Simulation summary

Crystal; System; Theory; Remark; C_Q(¹⁷O) [MHz]
low-density a-InGaZnO₄ (ρ = 4.75 g/cm³); "O atom (bonded to 1 Ga and 2 Zn; 3.96 Å from the defect) at an O vacancy holding one H (charge +1; as H on metal; the missing O was bonded to 2 Ga and 1 Zn; nearest metals Zn at 2.0 Å, Ga at 2.5 Å, Ga at 3.3 Å, In at 3.6 Å and In at 3.7 Å)"; HSE06 on r2SCAN geometries; "such values missed their lab check; a learned potential made the glass; includes a lasting rearrangement of the glass"; 5.10